Simulation summary

Formula	Case	Functional	Remark	Result
adsorbate-free Pt(111) surface	ordered monolayer of the thiol C11H24OS (R-SH → RS* + ½ H2, R = 11-hydroxyundecyl)	r2SCAN+rVV10 on rev-vdW-DF2 geometries	not checked against measurements; a small difference, which magnifies errors	differential reaction energy per molecule from 3.75 to 4.28 molecules/nm² (negative = favorable) -2.3 eV; differential reaction energy per molecule from 4.28 to 5.00 molecules/nm² (negative = favorable) -1.6 eV
TiO₂ (anatase, (101) surface, no adsorbates)	ordered monolayer of the thiol C7H8S (R-SH → RS* + H*, R = benzyl, H* on a surface anion)	rev-vdW-DF2	not checked against measurements; a small difference, which magnifies errors; at one density or more, protons moved, so the layer isn't quite the equation's product	differential reaction energy per molecule from 2.58 to 3.45 molecules/nm² (negative = favorable) -1.1 eV; differential reaction energy per molecule from 3.45 to 5.17 molecules/nm² (negative = favorable) -0.5 eV
adsorbate-free Ta(110) surface	ordered monolayer of the carboxylic acid C13H10O2 (R-COOH → RCOO* + ½ H2, R = biphenyl-4-yl)	optB88-vdW on rev-vdW-DF2 geometries	not checked against measurements; a small difference, which magnifies errors; at one density or more, a carboxylate has bent over, and binds through its carbon too	differential reaction energy per molecule from 3.72 to 4.35 molecules/nm² (negative = favorable) -3.9 eV; differential reaction energy per molecule from 4.35 to 5.21 molecules/nm² (negative = favorable) -1.0 eV
adsorbate-free Ir(111) surface	ordered monolayer of the thiol C11H24S (R-SH → RS* + ½ H2, R = undecyl)	rev-vdW-DF2	not checked against measurements; a thicker slab probably binds a little more strongly; a small difference, which magnifies errors	differential reaction energy per molecule from 3.93 to 4.49 molecules/nm² (negative = favorable) -2.0 eV; differential reaction energy per molecule from 4.49 to 5.24 molecules/nm² (negative = favorable) -1.5 eV
bare ZrN(100)	ordered monolayer of the thiol C4H10S (R-SH → RS* + ½ H2, R = butyl)	BEEF-vdW on rev-vdW-DF2 geometries	not checked against measurements; a small difference, which magnifies errors	differential reaction energy per molecule from 3.18 to 3.82 molecules/nm² (negative = favorable) -1.8 eV; differential reaction energy per molecule from 3.82 to 4.77 molecules/nm² (negative = favorable) -2.1 eV
clean rutile SnO₂(110) slab	ordered monolayer of the phosphonic acid C6H7O3P (R-PO(OH)2 → RPO3H* + H*, R = phenyl, H* on a surface anion)	optB88-vdW on rev-vdW-DF2 geometries	not checked against measurements; sensitive to the slab's thickness; a small difference, which magnifies errors; at one density or more, not every molecule is bonded to the surface; at one density or more, protons moved, so the layer isn't quite the equation's product; at one density or more, a proton has passed between the heads, so the equation gives their average form	differential reaction energy per molecule from 3.11 to 4.66 molecules/nm² (negative = favorable) -1.5 eV